First-principles data

Compound; Symmetry; Theory; Absolute RPA energy difference from the half-Heusler form [meV per atom]
KCdAs; P4/nmm, #129; derived from the RPA on a second structure type (on r2SCAN's orbitals); 261